First-principles data

V$_{5}$La$_{2}$Ba$_{3}$O$_{15}$ (P4/mmm, no. 123) by DFT (r2SCAN) (remark: the magnetic order is undecided) => magnetic moment 0.00 μB/atom
Ni$_{2}$CoV$_{3}$Si$_{3}$ (Amm2, no. 38) by DFT (r2SCAN) => magnetic moment 0.00 μB/atom
Ag2Fe2ZrO5 (P-1) by r2SCAN+U => magnetic moment 0.03 μB/atom
MoSiO5 (Pnma) by r2SCAN+rVV10 => magnetic moment 0.00 μB/atom